DFT results

Q: What does SevenNet-l3i5 (machine-learned potential) give for monoclinic Na2PbGeSe4 in Cm, No. 8 ((010) biaxial strain, ε = +2.25%)?
A: The energy relative to the unstrained structure is 1.433 meV per atom and the average in-plane stress (tensile positive) is 0.341 GPa.

Task: estimate the WC result for rock-salt strontia in Fm-3m, No. 225 ((110) biaxial strain, ε = -2.4%).
Answer: energy relative to the unstrained structure 12.44 meV per atom and average in-plane stress (tensile positive) -4.929 GPa

Task: estimate the SevenNet-0 (machine-learned potential) result for monoclinic PbGe2Te3 in Cm, No. 8 ((001) biaxial strain, ε = -2%).
Answer: energy relative to the unstrained structure 3.980 meV per atom and average in-plane stress (tensile positive) -1.112 GPa

Q: What does WC give for trigonal Ga5AlP4As2 in P3m1, No. 156 (+1% strain applied along the [11-20] axis)?
A: The energy relative to the unstrained structure is 0.735 meV per atom and the σ_uniaxial (tensile > 0) is 1.109 GPa.

Q: What does GFN1-xTB (tight binding) give for zinc-blende InP in F-43m (+1.2% shear strain between [110] and [001])?
A: The energy relative to the unstrained structure is 0.382 meV per atom and the shearing stress (τ) is 0.394 GPa.

Task: estimate the PBEsol result for Cd6Zn2SSe7 in P3m1 (+4.5% biaxial strain in the (0001) plane).
Answer: energy relative to the unstrained structure 27.68 meV per atom and average in-plane stress (tensile positive) 3.586 GPa

Task: estimate the optB88-vdW result for cubic Ag (elemental silver) in Fm-3m, No. 225 ((111) biaxial strain, ε = -1.5%) (remark: doubtful).
Answer: energy relative to the unstrained structure 4.912 meV per atom

Task: estimate the r²SCAN result for monoclinic lead cadmium zinc selenide (PbCd2ZnSe4) in Pm, No. 6 ((001) biaxial strain, ε = -2.4%).
Answer: energy relative to the unstrained structure 6.104 meV per atom and average in-plane stress (tensile positive) -1.496 GPa

Q: What does PET-OMat-S (machine-learned potential) give for BeZnS2 in P-4m2 (+3% biaxial strain in the (001) plane)?
A: The energy relative to the unstrained structure is 10.93 meV per atom and the average in-plane stress (tensile positive) is 3.293 GPa.

Q: What does SOGGA11 give for wurtzite gallium(III) nitride (+2.4% strain applied along the [1-100] axis)?
A: The energy relative to the unstrained structure is 5.437 meV per atom and the σ_uniaxial (tensile > 0) is 6.519 GPa.

Task: estimate the PBEsol result for AgCuZnSiSe4 in I-4 (+0.5% biaxial strain in the (100) plane).
Answer: energy relative to the unstrained structure 0.240 meV per atom and average in-plane stress (tensile positive) 0.347 GPa

Task: estimate the MACE-MPA-0 (machine-learned potential) result for monoclinic Cd3ZnSe3Te in Cm, No. 8 (-1.5% strain applied along the [100] axis).
Answer: energy relative to the unstrained structure 0.934 meV per atom and σ_uniaxial (tensile > 0) -0.658 GPa

Task: estimate the SevenNet-l3i5 (machine-learned potential) result for HgCd4SeTe4 in R3m (+0.75% biaxial strain in the (0001) plane).
Answer: energy relative to the unstrained structure 0.797 meV per atom and average in-plane stress (tensile positive) 0.479 GPa

Task: estimate the PBEsol result for L12 VPd3 (+2.25% axial strain along [111] at fixed cross-section) (remark: not the ground state; doubtful).
Answer: energy relative to the unstrained structure 8.036 meV per atom

Q: What does SevenNet-l3i5 (machine-learned potential) give for rutile molybdenum dioxide in P42/mnm, No. 136 (applied [110]–[001] shear of +1.2%)?
A: The energy relative to the unstrained structure is 0.078 meV per atom and the shearing stress (τ) is 0.231 GPa.

Q: What does r²SCAN+rVV10 give for c-boron phosphide (-1.6% strain applied along the [001] axis)?
A: The energy relative to the unstrained structure is 3.231 meV per atom and the σ_uniaxial (tensile > 0) is -5.410 GPa.

Q: What does r²SCAN+SOC give for InAsS in P21/m (+1.6% uniaxial strain along [100])?
A: The energy relative to the unstrained structure is -0.188 meV per atom and the σ_uniaxial (tensile > 0) is 0.046 GPa.

Q: What does LDA give for MgHgSn2As3P in P1 (+0.75% biaxial strain in the (001) plane)?
A: The energy relative to the unstrained structure is 0.658 meV per atom and the average in-plane stress (tensile positive) is 0.535 GPa.

Q: What does SevenNet-l3i5+D3(BJ) (machine-learned potential) give for monoclinic BaGeAs2O8 in C2/m, No. 12 ((001) biaxial strain, ε = +1%)?
A: The energy relative to the unstrained structure is 1.434 meV per atom and the average in-plane stress (tensile positive) is 1.586 GPa.

Q: What does PET-OMat-S+D3(BJ) (machine-learned potential) give for orthorhombic Sn3Si2Ge in Imm2, No. 44 ((001) biaxial strain, ε = -1%)?
A: The energy relative to the unstrained structure is 1.495 meV per atom and the average in-plane stress (tensile positive) is -0.903 GPa.

Q: What does r²SCAN+D3(BJ)-ATM give for rhombohedral CdCN2 (cadmium cyanamide) in R-3m, No. 166 ((0001) biaxial strain, ε = +0.5%)?
A: The energy relative to the unstrained structure is 0.277 meV per atom and the average in-plane stress (tensile positive) is 0.673 GPa.

Task: estimate the r²SCAN+D3(BJ) result for cinnabar (mercuric sulfide) (-0.75% strain applied along the [0001] axis).
Answer: energy relative to the unstrained structure 0.175 meV per atom and σ_uniaxial (tensile > 0) -0.285 GPa

Q: What does r²SCAN+D3(BJ) give for γ-InSe in R3m (+1.2% biaxial strain in the (0001) plane)?
A: The energy relative to the unstrained structure is 2.151 meV per atom and the average in-plane stress (tensile positive) is 0.979 GPa.

Task: estimate the PBEsol result for tetragonal NbN (niobium mononitride) in I41md, No. 109 ((001) biaxial strain, ε = -2.4%).
Answer: energy relative to the unstrained structure 33.46 meV per atom and average in-plane stress (tensile positive) -21.53 GPa

Task: estimate the r²SCAN result for cubic Mg4SSe3 in Pm-3m, No. 221 (+1.6% strain applied along the [110] axis).
Answer: energy relative to the unstrained structure 1.804 meV per atom and σ_uniaxial (tensile > 0) 1.848 GPa

Task: estimate the PBEsol result for antiferrodistortive STO (-1% strain applied along the [100] axis).
Answer: energy relative to the unstrained structure 0.983 meV per atom and σ_uniaxial (tensile > 0) -2.720 GPa

Q: What does PBEsol give for rhombohedral perovskite potassium niobium oxide ((0001) biaxial strain, ε = -1%)?
A: The energy relative to the unstrained structure is 2.381 meV per atom and the average in-plane stress (tensile positive) is -3.015 GPa.

Q: What does optB88-vdW give for CaZn2P2 in P-3m1 (+4.5% uniaxial strain along [11-20])?
A: The energy relative to the unstrained structure is 14.57 meV per atom and the σ_uniaxial (tensile > 0) is 5.034 GPa.

Q: What does PBEsol give for monoclinic indium gallium aluminum phosphide (In2GaAlP4) in Cm, No. 8 ((100) biaxial strain, ε = -2.4%)?
A: The energy relative to the unstrained structure is 13.38 meV per atom and the average in-plane stress (tensile positive) is -4.042 GPa.

Task: estimate the SevenNet-l3i5 (machine-learned potential) result for tetragonal HfSiO4 (hafnium orthosilicate) in I41/amd, No. 141 (+1.5% axial strain along [001] at fixed cross-section).
Answer: energy relative to the unstrained structure 3.391 meV per atom and σ_uniaxial (tensile > 0) 6.500 GPa

Task: estimate the r²SCAN+D3(BJ) result for rhombohedral Ti3Si4C7 in R3m, No. 160 ((10-10) biaxial strain, ε = -1%).
Answer: energy relative to the unstrained structure 3.199 meV per atom and average in-plane stress (tensile positive) -4.566 GPa

Task: estimate the mBEEF result for orthorhombic rubidium calcium chloride (RbCa2Cl5) in Immm, No. 71 (applied [010]–[100] shear of +3.6%).
Answer: energy relative to the unstrained structure 0.676 meV per atom and shearing stress (τ) 0.247 GPa